orthorhombic Cu2CdSnTe4 (#39) was studied in r²SCAN+SOC (remark: doubtful: it includes the strain energy of another functional's geometry), where its energy relative to the I-42m order equals 53.59 meV/atom.
monoclinic Rb4Te3Se (#6) (-3% equibiaxial strain in (001)) was studied in HSE, where its calculated smallest direct gap equals 1.612 eV, its hole mass (harmonic mean over directions) equals 0.631 m_e, its energy relative to the unstrained cell equals 5.421 meV/atom and its mean in-plane stress, positive in tension equals -0.772 GPa.
Within PET-OMat-S (machine-learned potential), tetragonal MgFe2Pd9 (#139) is found to have a formation energy of -0.23 eV per atom.
trigonal K2TcF6 (potassium hexafluorotechnetate(IV)) (#164) was studied in LDA, where its calculated band gap equals 0.00 eV.